Simulation summary

Formula  Symmetry  Method  Result
NpPu2F8  No. 12  r²SCAN  volume 13.8 Å³/atom
CaPdPtIn  No. 216  r²SCAN  unscreened intraband plasma energy 6.30 eV; lowest volume plasmon energy Ep 11.74 eV; localised surface plasmon Q factor (−ε1/ε2) for 633 nm light 1.3; solar absorptance of an opaque sample 28 %; visible light transmittance of a 10 nm film 47 %; ⟨ε2^inter⟩ (800–2500 nm) 34
C10H13N3O6  P1  r2SCAN+rVV10  electron band mass 9.60 m_0
YNi4Ag  No. 216  r²SCAN  Y-site Vzz 0.00 ×10²¹ V/m²; Ni-site Vzz -0.24 ×10²¹ V/m²; nickel electric field gradient (EFG) asymmetry parameter 0.00; Ni NQCC (absolute value) 0.937 MHz; highest nuclear quadrupole resonance frequency of nickel 0.468 MHz; Ag-site Vzz 0.00 ×10²¹ V/m²